At the r2SCAN level, a (211) slab of Pt-Al compound Pt8Al (space group I4/mmm) shows a surface energy per unit area of 1.93 J m⁻². At the r2SCAN level, a (013) slab of Ca-Ni-Cu compound Ca2Ni2Cu (space group Immm) (no spin) shows a surface energy per unit area of 1.01 J m⁻². At the r2SCAN level, a (11-22) slab of titanium copper antimonide (Ti5CuSb3) (space group P6_3/mcm) shows a surface energy per unit area of 1.45 J m⁻². At the r2SCAN level, a (01-15) slab of Ba-Pt-Tl compound Ba3Pt8Tl (space group R3m) shows a surface energy per unit area of 1.00 J m⁻². According to PBEsol, a (131) slab of Ce-Cu-Al compound CeCu4Al (space group Cmmm) has a surface energy per unit area of 1.56 J m⁻². At the PBEsol level, a (321) slab of niobium antimonide (Nb3Sb) (space group Pm-3n) shows a surface energy per unit area of 2.30 J m⁻². According to r2SCAN, a (021) slab of Tb-Y-Ni compound TbY2Ni (space group Pnma) has a surface energy per unit area of 1.13 J m⁻². At the r²SCAN+rVV10 level, a (10-13) slab of aluminum zirconium nitride (AlZr4N3) (space group P6_3/mmc) shows a surface energy per unit area of 2.34 J m⁻². At the r²SCAN+rVV10 level, a (110) slab of Ti-Pd-Pt compound Ti2Pd2Pt (space group Cmcm) shows a surface energy per unit area of 2.16 J m⁻². According to r2SCAN, a (100) slab of potassium tin telluride (K2SnTe3) (space group P-1) has a surface energy per unit area of 0.13 J m⁻². According to r2SCAN, the (110) surface of rutile TiO2 (space group P42/mnm) has a surface energy per unit area of 0.79 J m⁻². As measured, TiO2 (rutile, P42/mnm) has a mean surface energy of 2.2 J/m² (surface enthalpy). At the r2SCAN level, the (210) surface of pyrite-type CdSe2 (space group Pa-3) shows a surface energy per unit area of 0.35 J m⁻². According to r2SCAN, a (30-31) slab of yttrium nickel silicide (YNi6Si4) (space group P-6m2) (no spin) has a surface energy per unit area of 1.87 J m⁻². At the r²SCAN+rVV10 level, a (013) slab of lanthanum zirconium oxide (La2ZrO5) (space group Pnma) shows a surface energy per unit area of 1.13 J m⁻². According to r2SCAN, a (310) slab of Y-Mg compound Y5Mg24 (space group I-43m) has a surface energy per unit area of 0.92 J m⁻². At the r2SCAN level, a (110) slab of silver zinc indium telluride (AgZn2InTe4) (space group I-4) (remark: may be polar) shows a surface energy per unit area of 0.35 J m⁻².